Calculated properties

Within DFT-PBEsol, In4AlP3As2 (I-4m2) is found to have a C13 of 51.17 GPa, a C33 of 91.54 GPa, a C44 of 42.69 GPa, a ν_VRH of 0.287, an empirically estimated Vickers hardness of 4.878 GPa and a polycrystalline longitudinal sound velocity of 4.768 km/s. Ta2CrAg (P4/mmm) was studied in DFT (r2SCAN), where its C13 equals 164.2 GPa, its C33 equals 198.1 GPa, its C44 equals 55.82 GPa, its ν_VRH equals 0.392, its polycrystalline longitudinal sound velocity equals 4.291 km/s and its S-wave velocity of the polycrystalline material equals 1.810 km/s.